HISS gives O-deficient site (V_O) with added S close to the a-SiO2/a-InGaZnO4 interface (within non-crystalline InGaZnO4, 6.4 Å from interface no. 1) (remark: one site in one model; one charge is only metastable; the glass itself may hold the carrier; the passivant doesn't stay bonded at the defect; includes a wider rearrangement of the stack; an unsure charge correction; the same calculation in HSE06 missed its lab check) an E_t − E_v (+6/+5), a-InGaZnO4 of 3.94 eV.

TASK gives N replacing O near the interface of an amorphous Al2O3 layer on amorphous InGaZnO4 (layer: amorphous InGaZnO4, distance from interface 2: 2.7 Å, bonded atoms: 1 Ga + 2 In + 1 Zn) (remark: one site in one model; the defect moves or rebonds away from this site; includes a wider rearrangement of the stack; not converged with the cell's size; an unsure charge correction; the same calculation in HSE06 missed its lab check) an E_t − E_v (+4/-1), a-InGaZnO4 of 1.06 eV.